DFT results

According to RPBE//rev-vdW-DF2, the reaction HCOOH* → CHOH* + O* on Ru(0001) precovered with 3.1 Me-amd per nm² (1.59 nm² cell, Me-amd: N,N'-dimethylacetamidinate) (remark: it binds differently on the clean surface; the clean surface's cell may differ in width) has a transition-state energy relative to that on the clean surface, both referenced to the gas phase of 1.15 eV.
According to RPBE//rev-vdW-DF2, the reaction Ir(EtCp)(cod)* → Ir(cyclo[C(CHCH3)CHCHCHCH])(cod)* + H* on Ir(211) precovered with 1.1 (EtCp) per nm² (1.82 nm² cell, cod: 1,5-cyclooctadiene) (remark: the layer rearranges into a higher form than its reference, and a lower one may exist; the search may have missed a lower arrangement of the layer; the clean surface was searched harder than the layer) has a transition-state energy relative to that on the clean surface, both referenced to the gas phase of 0.97 eV.